Calculated properties

With DFT (r2SCAN), we obtain for Fe2Co (space group I4/mmm) a bulk modulus B of 196 GPa.
With DFT (r2SCAN), we obtain for Be2AlPN4 (space group Pnma) a bulk modulus B of 212 GPa.
Calculations on triclinic Mn₂CrWO₆ (space group P1, #1) with r2SCAN+U yield a bulk modulus B of 163 GPa.
With DFT (r2SCAN), we obtain for paramelaconite (Cu₄O₃) a bulk modulus B of 140 GPa.